ωB97M-V//ωB97X-D3(BJ) run on gaseous NiF, name: nickel monofluoride (remark: a ground state's spin is unsure; an electronic state is unsure) finished: Ni 4s character of the added electron's orbital in the geometry-optimised anion = 72 %, F 2p character of the added electron's orbital in the geometry-optimised anion = 6 %, fraction of the excess-electron orbital not spanned by the occupied free-atom shells at the anion equilibrium geometry = 16 %, rms radius of the anion orbital holding the extra electron after geometry relaxation = 2.0 angstrom
r2SCAN+rVV10 run on single Ag adatom at a B-type step on Ag(111) finished: E(step foot) − E(terrace) = -0.558 eV
ωB97M-V//ωB97X-D3(BJ) run on dissociative electron ionisation of an isolated SiClI molecule into SiI⁺, atomic chlorine and 2 outgoing electrons (remark: not checked against measurements) finished: thermodynamic threshold energy at 0 K = 11.48 eV
harmonic transition-state theory on RPBE//rev-vdW-DF2 run on Ir(CH₂CHCH₂)* → Ir* + CH₂CHCH₂* on the Ir(111) surface finished: log10 kf(200 °C) in s⁻¹ = -4.6, log10 kf(300 °C) in s⁻¹ = -1.7, log10 kf(400 °C) in s⁻¹ = 0.3, log10 of the reverse rate constant in s⁻¹ at 300 °C, per site at unit coverages = 8.0
r2SCAN+rVV10//PBE0-D3(BJ) run on the gas-phase reaction Al(C2H5)2(EtCp) → Al(cyclo[C(CH2)CHCHCHCH])(C2H5)2 + CH3 (remark: not checked against measurements) finished: ΔH_rxn at 298 K = 280.8 kJ mol⁻¹
HSE06 on r2SCAN+rVV10 geometries run on unsupported (100) nanosheet comprising 6 cationic layers of m-HfO₂ (P21/c), clean film held at -1.5% biaxial lattice strain (remark: not checked against measurements; the k-mesh can miss a band edge) finished: χ (bulk CBM, two-surface average) = 2.85 eV
HSE run on C (Fd3̄m), Fe_C (remark: less sure for a partly filled d or f shell; the host's gap may be too narrow; this method missed its lab check) finished: charge-state transition level (+/0) referenced to the VBM = 0.40 eV, charge-state transition level (+/0) under the CBM = 4.89 eV, charge-state transition level (0/-) referenced to the VBM = 3.99 eV, charge-state transition level (0/-) under the CBM = 1.31 eV
r²SCAN run on non-crystalline InGaZnO₄, In atom (with a share of the trapped electrons; neighbours O at 2.06, 2.33, 2.33 and 2.45 Å; nearest metal Zn at 2.68 Å; 4.58 Å from the defect) at interstitial H (charge -1; as a hydroxyl; nearest metals Zn at 2.1 Å, Ga at 2.4 Å, In at 2.5 Å, Zn at 2.6 Å and Zn at 2.7 Å) (remark: a learned potential made the glass; metals trap two of the electrons, and in HSE06 such forms are almost never as stable as charge +1; includes a lasting rearrangement of the glass) finished: defect-induced increase in the s-electron population of the atom's sphere = 0.16
r²SCAN run on Al (Fm3̄m), Bᵢ, supercell, N_sites = 108 finished: net Bader charge of boron = -3.61 e, shortest boron-aluminum distance = 2.12 angstrom, coordination number of B = 6, Ω_rel = 11.0 Å3, isotropic elastic dipole P_iso = 6.4 eV
ωB97M-V/SMD//B3LYP-D4 run on the aqueous cleavage of the Si-C bond of SiF3-CH2SiH3 (a cluster model of SiC or SiCO) by F⁻, 3 further explicit waters, etchant at 1 mol/L, associative path (remark: this method missed its lab check; no saddle was found, so a constrained structure stands in for it; in ωB97M-V/SMD it lies below a neighboring minimum, so is no barrier from that side) finished: Gibbs free energy of the first transition state (Si-F bond formation) relative to the separated reactants at 25 °C = 30.7 kJ mol⁻¹
scalar-relativistic r2SCAN run on single gas-phase pair of neutral Cr and Zr atoms, lowest state found, φ defined by V(r) = (Z_1Z_2e²/4πε_0r)φ(r) (remark: not checked against measurements; r2SCAN's free Zr atom has a configuration that isn't the lowest in CCSD(T)) finished: ratio of the interatomic potential to the unscreened nuclear Coulomb repulsion at 1.5 Å = 0.000546, ratio of the interatomic potential to the unscreened nuclear Coulomb repulsion at 1.6 Å = 0.000216, ratio of the interatomic potential to the unscreened nuclear Coulomb repulsion at 1.8 Å = -6.74e-05, ratio of the interatomic potential to the unscreened nuclear Coulomb repulsion at 2 Å = -0.000156
LAK with a full core hole on r2SCAN geometries run on amorphous multicomponent oxide with In, Ga and Zn cations in a mole ratio of 1:1:4, O atom (of a hydroxyl; neighbours Zn at 2.05 Å (which has 4 O), Zn at 2.05 Å (4 O), Zn at 2.15 Å (4 O); H at 0.987 Å; 0.99 Å from the defect) at interstitial H (charge +1; as a hydroxyl; nearest metals Zn at 2.5 Å, Zn at 2.5 Å, Zn at 2.6 Å, Zn at 2.7 Å and Ga at 3.2 Å), spectral broadening 1 eV, measured ZnO peak used as the energy calibration standard (remark: such values missed their lab check; a learned potential made the glass) finished: oxygen K-edge XAS onset (0.25 Mb cross-section threshold) = 533.62 eV, O K-edge XAS centroid (528–548 eV) = 539.20 eV, oxygen K-edge absorption peak energy (1st of 3 peaks) = 537.1 eV, E_peak (O K-edge XAS, 2nd of 3 peaks) = 539.0 eV, energy of the 3rd of 3 peaks in the O K-edge XAS spectrum = 542.8 eV
r2SCAN+rVV10 run on OH-containing amorphous SiO₂ (OH/Si molar ratio 1/6, cell composition Si₃₆O₇₅H₆), reaction Si-O + HCl → Si-Cl + H-O of one molecule with one Si-O bond, a single typical 1.6 Å bond between the attacked Si (bound to 4 O) and the leaving O (bound to 2 Si, bond angle 150°) (remark: the glass is a bond-switching model) finished: ΔZPE of the pre-reaction complex (vs. free molecule + bare glass) = 0.05 eV, zero-point correction to ETS, with the free gas and the empty glass as reference = 0.11 eV, ΔE_ZPE for the reaction (starting from the free gas and the empty glass) = 0.13 eV
r2SCAN+rVV10 run on hydroxylated low-quartz SiO₂(0001) with 9.7 × 10^14 cm⁻² geminal silanols, after adsorbing 5.6 × 10^14 cm⁻² HCl, removal of one surface atom as H2O(g), 1.44 nm^2 surface supercell (remark: not checked against measurements; an upper bound) finished: minimum removal energy over the sites sampled, any ligands coming from the surface = 0.86 eV
r2SCAN on r2SCAN+rVV10 geometries run on bare CoSi2(111), ending in a Si-Co-Si trilayer, N atom (in C8H24N4Ta; bonded to 2 C and Ta; one of 3 alike) of reacted Ta(NMe2)5 (split into C8H24N4Ta (on Co and Si) and C2H6N (on Si)), coverage 0.91 per nm² (remark: other products may be lower) finished: Bader atomic charge q(N) in the electronic ground state = -1.25 e, Bader charge of N with the core hole (hole charge included) = -1.18 e, adsorbate Bader electron gain in the core-hole state (overstates charge transfer) = 0.73, full span of initial-state N 1s XPS shifts within the set of like atoms (highest − lowest) = 0.55 eV
LC-ωPBE-D3(BJ)/SMD//B3LYP-D4 run on Si–Si oxidation by HO₂⁻(aq) in silicon modeled as the Si(SiH₃)(OH)₂-SiH₃ cluster, stepwise oxidation mechanism, 3 additional explicit waters, etchant concentration 1 mol/L (remark: this method missed its lab check; the change with temperature is unreliable) finished: log10 of the Eyring rate constant per bond (s⁻¹) at 80 °C and 1 M etchant = 5.9